First-principles data

W2N (fcc metal with ordered N in half of its octahedral holes)(001) / fcc Cu(111) junction, listed from the bottom up, matched at 3:10 surface cells, strained by up to 1.1%, each crystal's close-packed rows turned from the last one's by 14° | r2SCAN (remark: an idealized interface) | net Bader charge of the lower W₂N layer normalised by area: 1.1 e/nm² | electrons lost per unit area by the upper Cu (Bader analysis, negative if gained): -1.1 e/nm²